Calculated properties

YZr2N3 [P4/nmm], spin-orbit: if heavy
functional: linear response in r²SCAN
λ: 0.83

intermetallic ZrNb8 [R-3, No. 148]
functional: anisotropic Eliashberg theory in r²SCAN
superconducting transition temperature from anisotropic Eliashberg theory with the r2SCAN functional: 21.0 K

intermetallic Pd5Ag3Au4 (1 1 2) [P-4m2, No. 115]
functional: r2SCAN
surface energy σ: 1.3 J/m²

calcium scandium oxide (Ca3Sc4O8) [C2/m, No. 12]
functional: r²SCAN, for the best-conducting or the mean polarisation
Epl of the lowest plasmon mode (best-conducting or average polarization): 2.14 eV

titanium iron ruthenium silicide (TiFeRuSi) [P4/nmm, No. 129]
functional: HSE06
calculated energy band gap: 1.2 eV

lead tin selenide (PbSn3Se4) [Pm, No. 6]
functional: r²SCAN+rVV10
volume: 28 Å^3/atom

tantalum ruthenium carbide (TaRu3C) [Pm-3m, No. 221], (3 1 0) facet
functional: r²SCAN+rVV10
E_vac − EF: 4.6 eV

Zr3WN6 [Cmc21]
functional: HSE06
calculated minimum direct band gap: 2.94 eV

intermetallic Ra2Pb (1 0 2) [Pnma, No. 62]
functional: r2SCAN
surface energy σ: 0.5 J/m²

cobalt tantalum oxide (CoTaO4) [I41md, No. 109]
functional: r²SCAN+U
volume: 11 Å^3/atom

Co5Si9P [P-1]
functional: r2SCAN
bulk modulus K: 197 GPa

intermetallic CaHg2 [P6/mmm, No. 191]
functional: r2SCAN
net magnetic moment μ: 0.0 μB/atom

WBe2 [Fd-3m]
functional: r2SCAN
net magnetic moment μ: 0.0 μB/atom

zirconium tantalum nitride (Zr7TaN8) [P-6m2, No. 187]
functional: r²SCAN with the coupling to phonons
linear specific heat coefficient at the r2SCAN level: 12.50 mJ/(mol K²)

LiTi3C2O2 [R-3m]
functional: r2SCAN
density ρ: 4.45 g/cm^3
E_hull (compound itself excluded from the hull): -6 meV per atom
atomisation energy per atom: 6.53 eV/atom
density of states at the Fermi level: 0.14 per eV per atom

zinc gallium nitride (Zn3Ga3N5) [P2/m, No. 10]
functional: HSE06
calculated minimum direct band gap: 1.13 eV
calculated electronic band gap Eg with SOC included: 1.12 eV
density ρ: 6.18 g/cm^3
E_hull (compound itself excluded from the hull): 84 meV per atom

barium iridium silicide (Ba2Ir3Si5) [Ibam, No. 72]
functional: r2SCAN
enthalpy of formation: -0.6 eV/atom

Fe3Zn [Fm-3m], (100) surface
functional: r2SCAN
surface energy σ: 2.1 J/m²

VWN2 [Pbcm]
functional: r2SCAN
modulus of elasticity in shear: 187 GPa
Young's modulus: 462 GPa

titanium tantalum iron antimonide (TiTa4Fe6Sb5) [P1, No. 1]
functional: r2SCAN
maximum local magnetic moment: 2.38 Bohr magnetons
volume magnetization μ0M: 0.00 T
min(E_non-FM) − EFM: -12 meV per magnetic atom

Cs2MgCdAu2Te4 [C222, No. 21]
functional: r²SCANh
volume: 37 Å^3/atom

CoAsTe [P21/c, No. 14]
functional: r²SCAN+rVV10
volume: 18 Å^3/atom

copper tantalum oxide (Cu3Ta2O8) [P-1, No. 2]
functional: r²SCAN+U
modulus of elasticity in shear: 59 GPa
Young's modulus: 153 GPa

cesium rubidium potassium oxide (Cs2Rb2K2O) [I41/acd, No. 142], wavelength: 633, thickness: 10
functional: r2SCAN
ΔR between polarizations at 633 nm: 27 points
volume-normalized absorption cross-section of a small spherical particle in water, averaged over λ = 400–700 nm: 15.6 μm² per μm³
volume-normalized absorption cross-section of a small spherical particle in water, averaged over λ = 700–1350 nm: 62.1 μm² per μm³
⟨ε2^inter⟩ (λ = 800–2500 nm): 6.1